DFT results

rhombohedral Y3Te4 in R-3m
functional: r²SCAN+rVV10
ΔHf: -1.58 eV atom⁻¹

hexagonal HoCo3B2 in P6/mmm
functional: GGA-PBEsol
ΔHf: -0.58 eV atom⁻¹